compound & symmetry & system & functional & result \\
\hline
SnZrS2Se2 & - & Al_{Sn} defect in a sheet, under -0.5% of biaxial strain in its plane, 25% Al & LDA & density of states within about 0.4 eV of the Fermi level 0.328 states/eV per atom \\
hexagonal GaCuHf4C2 & P-6m2, #187 & Ni_{Cu} defect, 1 in 4 & r²SCAN & density of states within about 0.4 eV of the Fermi level 0.428 states/eV per atom \\
Ni2Se3 & R-3 & - & PBEsol+SOC & density of states within about 0.4 eV of the Fermi level 0.582 states/eV per atom \\
cubic Au7Ca & Fm-3m, #225 & Ca_{Au}^0 defect (next to 10 Au and 2 Ca), 32-atom cell & HSE06 & density of states within about 0.4 eV of the Fermi level 0.270 states/eV per atom \\
NbWIrO9 & P3 & neutral O vacancy (next to 1 Nb and 1 W), 36-atom cell & PBEsol & density of states within about 0.4 eV of the Fermi level 0.342 states/eV per atom \\
tetragonal Ag2SrSi2 & I4/mmm, #139 & - & PBEsol & density of states within about 0.4 eV of the Fermi level 0.305 states/eV per atom \\
trigonal V2TiHf2Se10 & P-3m1, #164 & - & r²SCAN+D3(BJ) & density of states within about 0.4 eV of the Fermi level 0.383 states/eV per atom; spin polarisation near the Fermi level 60.83 %; largest spin moment on one atom 1.513 μB \\
HfRuSb & F-43m & neutral Sb-on-Ru antisite, 24-atom cell & HSE06 & density of states within about 0.4 eV of the Fermi level 0.362 states/eV per atom \\
tetragonal CuIr3 & P4/mmm, #123 & V_{Cu}^0 defect, 32-atom cell & HSE06 & density of states within about 0.4 eV of the Fermi level 0.614 states/eV per atom \\
monoclinic PtLa4SeS2 & P2/m, #10 & P_{Se} defect, 1 in 4 & mBEEF & density of states within about 0.4 eV of the Fermi level 0.708 states/eV per atom \\
hexagonal In3CuIr2Mg3 & P-62m, #189 & - & HSE06 & density of states within about 0.4 eV of the Fermi level 0.332 states/eV per atom \\
orthorhombic ordered Ta0.1875Nb0.8125 & Amm2, #38 & V_{Nb}^0 defect (site 2 of 7), 32-atom cell & r²SCAN & density of states within about 0.4 eV of the Fermi level 1.228 states/eV per atom \\
trigonal ZrTaCSn & P-3m1, #164 & O_{C} defect (next to 6 Zr), 1 in 8 & PBEsol & density of states within about 0.4 eV of the Fermi level 0.412 states/eV per atom \\
monoclinic Pd2Pt5Sc & C2/m, #12 & Ni_{Pt} defect (next to 8 Pt and 4 Sc), 1 in 20 & PBEsol & density of states within about 0.4 eV of the Fermi level 0.914 states/eV per atom; spin polarisation near the Fermi level -3.13 %; net spin moment of the cell 1.518 μB; largest spin moment on one atom 0.550 μB \\
tetragonal Al2Cu2Ca & I4/mmm, #139 & Ge_{Al} defect, 1 in 10 & HISS & density of states within about 0.4 eV of the Fermi level 0.345 states/eV per atom \\
rhombohedral InZn2AgSc4 & R-3m, #166 & Sn_{Zn} defect, 1 in 8 & PBEsol & density of states within about 0.4 eV of the Fermi level 0.849 states/eV per atom \\